When a zinc-on-aluminum substitution next to a titanium-on-aluminum substitution in 2H-AlN (charge 0, atom: N with 1 Ti at 1.87 Å, 2 Al at 1.88 Å and 1 Zn at 2.07 Å, 1.9 Å from the defect) is calculated with PBEsol ΔSCF on r2SCAN geometries (remark: such values missed their lab check), the N 1s core-level shift relative to the perfect crystal is 0.00 eV.
We ran r2SCAN on HSE06 geometries on an yttrium-on-zirconium substitution next to an aluminum-on-zirconium substitution in monoclinic ZrO₂ (charge -1, spin 1/2, about C1 symmetry, nucleus: Zr with 7 O at 2.05 to 2.28 Å, 6.76 Å from the atom with the most spin) (remark: this charge is never the stable one; the isotropic part lacks core polarization; in a test radical the isotropic part was over 25% off the all-electron value) and found that its axial hyperfine parameter b of ⁹¹Zr (defined by A∥ = a + 2b) is -0.31 MHz.
We ran ωB97X-D3(BJ) on the gas-phase Rh(C₂H₄)₂(acac) + SiH₂Cl₂ oxidative addition yielding RhH(SiHCl₂)(C₂H₄)₂(acac) (acac: acetylacetonate) (remark: a species has a lower, rearranged form) and found that its ΔS_rxn at 298 K and 1 bar is -164.9 J/(mol K) and its change in zero-point energy on reaction is 4.9 kJ/mol.
When a Si atom (bonded to 1 H at 1.67 Å and 4 Si at 2.35 to 2.53 Å; bonded to the added H; 8.4 Å into the Si from the interface) at interstitial H (charge -1; 7.4 Å into the Si from the interface) in a stack of Al₂O₃/Si(001) is calculated with PBEsol ΔSCF on HSE06 geometries (remark: atoms' shifts narrowly missed their lab check; one small model of the interface; the frozen core made Si's shifts 12% too large in test molecules), the binding-energy shift of the Si 2p photoemission line from its mean position in the defect-free Si interior is -0.40 eV, the Si 2p core-level shift in the initial-state approximation, relative to the average for atoms inside the silicon in the absence of the defect is -0.40 eV and the core-hole relaxation contribution to the Si 2p photoelectron binding-energy shift, with zero at the mean line inside the defect-free silicon is 0.00 eV.
When the V_Ti–Ar complex in TiAlN₂ (titanium aluminum nitride) in I4₁/amd (Ar next to 6 N and 7 Ti and 5 Al, one Al atom moved from its own site to a site of Ti) is calculated with r2SCAN+rVV10 on rescaled r2SCAN geometries (remark: not checked against measurements; the small cell strains the interstitial, raising its energy; the lone vacancy reconstructs, with one Al atom moved from its own site to a site of Ti), the E_b of interstitial Ar to the vacancy (no ZPE, E_b > 0 for attraction) is 5.57 eV and the Ar–vacancy binding energy (relative to interstitial Ar, positive for attraction, with r2SCAN ZPE correction) is 5.57 eV.
We ran r2SCAN ΔSCF on HSE06 geometries on a Si atom (bonded to 1 H at 1.53 Å and 3 O at 1.58 to 1.60 Å; bonded to the added H; 3.4 Å into the amorphous SiO2 from the interface) at an O vacancy with added 2 H (charge +2; 1.1 Å into the amorphous SiO2 from the interface) in a stack of SiO₂ on InGaZnO₄ (both amorphous, model 2) (remark: atoms' shifts narrowly missed their lab check; one small model of the interface; the frozen core made Si's shifts 12% too large in test molecules) and found that its Si 2p core-electron binding energy shift (ΔCEBE), zeroed at the interior average of the amorphous SiO₂ film without the defect is 0.55 eV.
We ran DFT-r2SCAN on decohesion at a (100) layer of chromium atoms substituting for titanium in TiN (titanium nitride) in Fm-3m (2.79 Cr per nm² or 1 per 4 primitive cells of the plane, neutral cell, cut between atomic planes 2.12 Å apart, with Ti and N outermost on both sides, with Cr on the relaxed surface after cleaving) and found that its Bader charge on Cr is 1.33 e, its minimum Cr-N distance is 2.143 angstrom, its Cr height above the topmost host atom is 0.03 angstrom and its Cr magnetic moment is 2.98 μ_B.
When molybdenum diffusion by exchange with a vacancy in ZrSi₂ (zirconium silicide) in Cmcm (on Zr's site, paired with a vacancy of Zr, axes c < a < b) is calculated with optB86b-vdW on r2SCAN geometries (remark: not checked against measurements), the solute–vacancy binding energy (positive = attractive) is 0.36 eV.